DFT results

r2SCAN+D3(BJ) predicts that C24H15NF6O8S8 [P-1, #2] (remark: doubtful: the cell isn't fully relaxed) has a formation energy of -0.27 eV per atom.
rev-vdW-DF2 predicts that ReMo2S3Se3 [P3m1, #156] has a formation energy of -0.65 eV per atom.
PET-OMat-S (machine-learned potential) predicts that Ga2Al4As3N3 [P3m1, #156] has a formation energy of -0.44 eV per atom.
r2SCAN+rVV10 gives Zr5MnRh4 [P4/mmm] a formation energy of -0.66 eV per atom.
PBEsol predicts that Al5GaSb5As [P1, #1] has a formation energy of -0.16 eV per atom.
r2SCAN-L predicts that PdNi2B [Cmcm, #63] (remark: doubtful: it includes the strain energy of another functional's geometry) has a formation energy of -0.18 eV per atom.
LDA gives In4Sb2Se9 [Cm] a formation energy of -0.46 eV per atom.
GAM gives Ge2AlTaO6 [R-3] (R-3 order with 100% unlike pairs) (remark: doubtful: it includes the strain energy of another functional's geometry) a formation energy of -1.84 eV per atom.